DFT results

1. indium gallium zinc oxide (InGaZnO4) [P2/m, monoclinic], rhodium replacing gallium (Rh_Ga), with its cations ordered, net spin 2 μB at charge 0 and 1 μB at charge -1: HISS (remark: such barriers missed their lab check, and real ones can be far lower) Eb,n (classical, CC diagram, q = 0 before capture) 0.03 eV, Marcus barrier for electron capture in charge state 0 0.03 eV, Eb (Marcus), hole capture, q = -1 1.12 eV
2. monoclinic HfO2, hydrogen–nitrogen defect pair (H_i–N_i), net spin 1 μB at charge -1 and 0 μB at charge -2, in a metastable form at charge -2: HSE06 hybrid DFT (remark: one charge is never the lowest (negative U); the same atoms are lower as another defect; such barriers missed their lab check, and real ones can be far lower) Eb,n (classical, CC diagram, q = -1 before capture) 0.19 eV, Marcus barrier for electron capture in charge state -1 0.23 eV
3. gallium nitride (GaN), ruthenium replacing gallium (Ru_Ga), net spin 0 μB at charge +1 and 1 μB at charge 0: HISS (remark: from an extrapolated curve; such barriers missed their lab check, and real ones can be far lower) Eb,n (classical, CC diagram, q = +1 before capture) 0.18 eV
4. beta-Si3N4, hydrogen–oxygen defect pair (H_i–O_i), net spin 0 μB at charge +1 and 1 μB at charge 0: r2SCAN meta-GGA (remark: one charge is never the lowest (negative U); the carrier changes its orbital on the way; from an extrapolated curve; such barriers missed their lab check, and real ones can be far lower) Eb,n (classical, CC diagram, q = +1 before capture) 0.10 eV, Marcus barrier for electron capture in charge state +1 0.01 eV, classical hole capture barrier at charge 0 from the configuration coordinate diagram 0.97 eV, Eb (Marcus), hole capture, q = 0 0.90 eV
5. alpha-quartz SiO2 [P3_221, trigonal], carbon–hydrogen defect pair (C_O–H_i), net spin 1 μB at charge 0 and 0 μB at charge -1: HISS (remark: such barriers missed their lab check, and real ones can be far lower) Eb,n (classical, CC diagram, q = 0 before capture) 0.71 eV, Marcus barrier for electron capture in charge state 0 0.65 eV
6. Si, interstitial niobium (Nb_i), net spin 2 μB at charge +1 and 1 μB at charge 0: HISS (remark: from an extrapolated curve; such barriers missed their lab check, and real ones can be far lower) Eb,n (classical, CC diagram, q = +1 before capture) 0.71 eV, classical hole capture barrier at charge 0 from the configuration coordinate diagram 2.11 eV
7. monoclinic Ga2O3, lithium replacing gallium (Li_Ga), on the Ga site with 4 O neighbours at a mean 1.84 Å, net spin 3 μB at charge +1 and 2 μB at charge 0, in a metastable form at charge 0: DD-r2SCAN (remark: the spin is unsure; from an extrapolated curve; such barriers missed their lab check, and real ones can be far lower) Eb,n (classical, CC diagram, q = +1 before capture) 1.35 eV
8. gallium arsenide (GaAs), interstitial iridium (Ir_i), net spin 1 μB at charge 0 and 0 μB at charge -1: DD-r2SCAN (remark: the carrier changes its orbital on the way; such barriers missed their lab check, and real ones can be far lower) Eb,n (classical, CC diagram, q = 0 before capture) 0.00 eV, Marcus barrier for electron capture in charge state 0 0.00 eV